Calculated properties

Crystal  System  Method  Remark  Result
α-Al$_{2}$O$_{3}$(0001) surface, hydroxylated to 5.1 terminal OH nm⁻² and 5.1 bridging OH nm⁻²  reaction O-H* + SiH3(NiPr2) → O-SiH3* + HNiPr2 (first ligand exchange), 1.37 nm² slab cell  r²SCAN+rVV10  -  H-N distance at the transition state (a bond that the reaction forms) 1.32 Å; Si-O distance at the transition state (a bond that the reaction forms) 2.04 Å; O-H distance at the transition state (a bond that the reaction breaks) 1.17 Å; Si-N distance at the transition state (a bond that the reaction breaks) 1.84 Å; lower bound on the transition state's imaginary frequency 1001 cm-1
F on O's site in amorphous InGaZnO4 (cooled at 270 K/ps)  at an O site originally bonded to Zn at 1.89 Å, Zn at 1.95 Å, Zn at 2.10 Å, In at 2.17 Å  DD-PBE0  a learned potential made the glass; not checked against measurements; one site in one model  Fermi level, counted upwards from the conduction band minimum, at which the ion takes two electrons and parts into a neutral O vacancy and a distant ion (charge +1) 0.03 eV
amorphous indium zinc oxide with an atomic In:Zn ratio of 1:1  In atom (bonded to 5 O; to 6 O without the defect; 3.83 Å from the defect) at an O vacancy with one H 2.3 Å away (charge -1; as H on metal; the missing O was bonded to 1 In and 3 Zn; the metals nearest to the vacant site are In at 1.5 Å, Zn at 1.7 Å, Zn at 1.9 Å, Zn at 2.4 Å and Zn at 3.4 Å)  HSE06 on r²SCAN geometries  such values missed their lab check, which had only other elements; a learned potential made the glass; it may ionize in a larger cell; metals trap two of the electrons, and in HSE06 such forms are almost never as stable as charge +1  quadrupole coupling C_Q of ¹¹⁵In 175 MHz
amorphous indium zinc oxide with an atomic In:Zn ratio of 5:1  In atom (bonded to 5 O and 1 H; to 5 O without the defect; 2.40 Å from the defect) at an O vacancy holding one H (charge +1; as H on metal; the missing O was bonded to 4 In; nearest metals In at 2.1 Å, In at 2.2 Å, In at 2.2 Å, In at 2.4 Å and In at 3.8 Å)  HSE06 on r²SCAN geometries  such values missed their lab check, which had only other elements; a learned potential made the glass; includes a lasting rearrangement of the glass  quadrupole coupling C_Q of ¹¹⁵In 390 MHz